We ran r²SCAN on Ge substituting for Ga (next to 3 As and 1 P) in Ga8PAs7 in I-42m (1 in 16) and found that its lattice parameter along the a axis is 5.671 Å, its c is 22.54 Å, its doped-site bond distance d_avg, averaged over the 4 nearest neighbours is 2.487 Å and its volumetric strain based on volume per atom is 1.047 %.

When a (11-20) film of In4NP3 (about 10 Å thick, with Sb for the outermost P) is calculated with HSE06, the calculated direct band gap is 1.206 eV.

When a neutral P vacancy in a sheet of ZnPS3 (30-atom cell, from the pure elements) is calculated with r²SCAN, the formation energy E_f is 2.44 eV.

When a neutral Ga vacancy (10-fold site) in YRh2PdGa4 in R-3m (32-atom cell) is calculated with r²SCAN, the average displacement of first-nearest-neighbor atoms away from the defect site is -0.026 Å and the maximum host-atom displacement is 0.072 Å.

When the (11-20) facet of hexagonal LaAuSn in P6_3mc (9.5 Å thick) is calculated with HSE06, the calculated band-gap energy is 0.00 eV.

When HfTi3Pt6Ni6 in Fmm2 is calculated with PBEsol, the ΔE_f is -0.77 eV/atom.

When a F_{C} center (site 2 of 2) in Ta4AlC3 MAX phase (4.17% F doping) is calculated with r²SCAN, the lattice parameter along the a axis is 3.119 Å, the c is 24.37 Å, the doped-site bond distance d_avg, averaged over the 6 nearest neighbours is 2.430 Å and the volumetric strain based on volume per atom is 0.505 %.

We ran r2SCAN+rVV10 on a neutral F interstitial in Pt3TeS3Se2 in P3m1 (36-atom cell) and found that its DOS within ~0.4 eV of E_F is 0.148 states/eV per atom.

We ran r²SCAN on the (100) facet of tetragonal Ti5In2Sn in I4/mmm (8.3 Å thick) and found that its calculated band-gap energy is 0.00 eV.

When rhombohedral CaLaAsSe in R3m is calculated with HSE06, the calculated direct band gap is 1.819 eV and the directional harmonic mean hole mass ⟨1/m_h*⟩⁻¹ is 0.637 mₑ.

When a Te_{As} center in trigonal In4PAsSb2 in P3m1 (site fraction 1/4) is calculated with mBEEF, the calculated HOMO-LUMO gap is 0.000 eV.

When the (010) facet of monoclinic Ba2CaIn2Sb4 in C2/m (5.1 Å thick) is calculated with r²SCAN, the ionization potential (IP) is 3.52 eV.